Computed values

SOGGA gives TiNi2 [P6_3/mmc] an electronic DOS in a window of about ±0.4 eV centered on the Fermi energy of 1.338 states/eV per atom.

TM predicts that the (10-11) Pd2Ni2Zn3 surface [R-3m] (d_slab = 3.5 Å) has an electron work function of 4.4 eV.

HSE06 predicts that a (0001) surface slab of BaPb3 (~14 Å thick) has an electronic DOS in a window of about ±0.2 eV centered on the Fermi energy of 0.356 states/eV per atom.

PET-MAD-S 1.6 (machine-learned potential) gives Sc2Ru3Al [Cmmm] a minimum optical phonon frequency ω_min at the Γ point (imaginary modes negative) of 107.0 cm^-1.

HISS+SOC gives a (10-10) surface slab of Ta2NbP3 (film thickness ca. 10 Å, Miller–Bravais indices {11-20} in the hexagonal parent, W substitution at the outermost Ta positions) an electronic DOS in a window of about ±0.2 eV centered on the Fermi energy of 0.342 states/eV per atom.

HSE06 gives the (010) surface of Zr2NiCu [P21/m] (6.2 Å film) an electronic DOS in a window of about ±0.2 eV centered on the Fermi energy of 0.747 states/eV per atom.

r²SCAN+D3(BJ) gives a two-dimensional (2D) nanosheet of Li2SeI6 [R-3] (number of layers: 2) an energy of cleavage of 0.2 J/m2.

HSE06 gives a neutral carbon self-interstitial in TiHf4NbC6 [P3m1] (supercell size: 48 atoms, reference: pure elements) (remark: doubtful: it includes the strain energy of another functional's geometry) a defect formation energy of 3.1 eV.

r2SCAN predicts that MgLa2MoO6 [R-3] has an electronic DOS in a window of about ±0.4 eV centered on the Fermi energy of 0.306 states/eV per atom, a DOS spin polarization near EF of 100 % and a highest spin magnetic moment among all atomic sites of 1.207 Bohr magnetons.

PBEsol predicts that a neutral aluminum-on-scandium antisite in MgSc2Al9 [P4/mmm] (48-site supercell) has an electronic DOS in a window of about ±0.4 eV centered on the Fermi energy of 0.383 states/eV per atom.

r2SCAN gives Ir2NiO6 [P4_2/mnm] an atomic volume of 10 A^3/atom.

PET-OMat-S (machine-learned potential) gives MgFeF4 [C2/c] a minimum optical phonon frequency ω_min at the Γ point (imaginary modes negative) of 127.8 cm^-1.